Simulation summary

* amorphous InGaZnO4 surface carrying 6.9 × 10¹⁴ OH/cm², gain peak (mostly the O-H stretch of OH bonded to Ga and Hf) in the infrared difference spectrum (after less before, reacting groups only, field normal to the surface, 20 cm-1 line width) of the step O-H* + HfCl4 → O-HfCl3* + HCl, 1.2 nm² cell: r²SCAN+rVV10 (remark: not checked against measurements; one small patch, and a learned potential made the glass; the product may have lower forms) infrared intensity gained (per cell, as that of one line of the same height) 3.3 km/mol